GeNiPd (space group P4/nmm), (001) surface, 18.9 Å film
functional: WC
density of states within about 0.2 eV of the Fermi level: 0.186 states/eV per atom